First-principles data

[r2SCAN+rVV10] 5-layer stack of WSe2 in AbA CaC AbA BcB CbC stacking, stacking listed bottom to top, anions in uppercase (remark: not checked against measurements): energy of the conduction band bottom at 0.53 of the Γ-to-K line with the top-side vacuum level set to zero = -3.868 eV, layer-projected weight of the conduction band minimum (CBM) on layer 1 from the bottom = 12 %, layer-projected weight of the conduction band minimum (CBM) on layer 2 from the bottom = 38 %, layer-projected weight of the conduction band minimum (CBM) on layer 3 from the bottom = 30 %, layer-projected weight of the conduction band minimum (CBM) on layer 4 from the bottom = 15 %, layer-projected weight of the conduction band minimum (CBM) on layer 5 from the bottom = 5 %
[HSE06 on r2SCAN+rVV10 geometries] rhombohedral-stacked bilayer BN (Ab Bc from bottom to top), anion sites in capitals, lowest plane first, at a biaxial strain of -2% (remark: not checked against measurements; the conduction edge is a shallow state that may depend on the vacuum's width): conduction band edge at Γ with respect to the vacuum level above the slab = -0.744 eV, layer-projected weight of the conduction band minimum (CBM) on layer 1 from the bottom = 44 %, layer-projected weight of the conduction band minimum (CBM) on layer 2 from the bottom = 56 %